Calculated properties

formula & space group & theory & ΔE$_f$ [eV/atom] \\
\hline
Ca$_4$Pt$_3$ & No. 123 & r²SCAN & -0.87 \\
TlGa$_2$S$_2$ & No. 187 & r2SCAN+rVV10 & -0.54 \\